First-principles data

1. hydroxylated α-Al$_{2}$O$_{3}$(0001) termination with 15.3 μ-OH/nm², Al atom (bonded to Cl, and to O of the surface) of intact adsorbed AlCl, coverage 0.73 per nm²: HSE06 ΔSCF on r2SCAN+rVV10 geometries (remark: its lab check passed, but had no case like this; partly dissociated, with a bond stretched by over 18%) core-level Al 2p3/2 binding-energy shift (relative to the substrate's own line) 0.16 eV